DFT results

Within GGA-PBEsol, a (1 0 0)-oriented surface of KAg2PSe4 [I-42m] (13.7 Å slab) is found to have an E_surf of 0.16 J m⁻². Ca2Zn7Ga [P-4m2] was studied in HSE, where its density of states within about 0.4 eV of the Fermi energy equals 0.350 states/eV per atom. Pb substituting for Al (site 3 of 3) in Ag3InAl2Se6 [I-4] (1 in 4) was studied in HSE (remark: doubtful: it includes the strain energy of another functional's geometry), where its substitutional energy equals 2.42 eV. Within r²SCAN, TiAlIr2Co8 [P-4m2] (remark: doubtful) is found to have a reflectance (589 nm) of 60.05 %, a refractive index n (λ = 589 nm) of 3.310, a k at 589 nm of 3.816, a refractive index n (λ = 193 nm) of 1.255 and a k at 193 nm of 1.829.